[SCAN+rVV10] ZrAg4 (space group Immm), (001) surface, 14.5 Å film (remark: doubtful: it includes the strain energy of another functional's geometry): γ_surf = 1.19 J m⁻²
[HSEsol] In4GaAl2As7 (space group R3m), neutral Al-on-In antisite (site 4 of 4), 42-atom cell: calculated width of the largest electronic gap close to EF = 0.711 eV, calculated energy gap between occupied and unoccupied states = 0.711 eV